Calculated properties

Ti2Nb2N3 (C2/m) by HISS => theoretical bandgap energy 0.0 eV
K₃RbPd₂O₄ (#8) by PBEsol => speed of sound (shear waves, polycrystal) 2.086 km/s, ΘD (elastic) 275.1 K
K₃NbS₄ (#217) by PET-OMAD-S (machine-learned potential) (remark: without LO-TO splitting) => maximum zone-center phonon frequency (no LO-TO splitting) 411 cm⁻¹
Zr₂GaN (#12) by TM => V/N 16 Å³/atom